TASK predicts that MgCd3Sn2O8 [R-3m] (remark: doubtful) has a harmonic mean of the directional hole effective masses of 2.321 m_0.
MACE-MPA-0 (machine-learned potential) predicts that wolframite-type gallium tantalate [P2/c] has a lowest ω_opt(Γ) (< 0 if imaginary) of 106.8 1/cm.